First-principles data

Within r²SCAN+rVV10, WTiS2Se2 (space group P3m1) is found to have a volume per atom of 20.0 Å³/atom.